We ran rev-vdW-DF2 on r²SCAN+rVV10 geometries on the reaction Si-H + H2 → Si-H + H2 of one molecule with one Si-H bond in a-SiCN:H (39 at.% H, Si36N22C28H54) (scissile bond 1.48 Å, one site picked for a low-lying TS, Si reaction center bound to 1 H and 3 C, departing H bound to 1 Si) (remark: not checked against measurements; the glass is a bond-switching model) and found that its energy of the molecule beside the bond before it reacts (relative to the free gas and the empty glass) is 0.23 eV.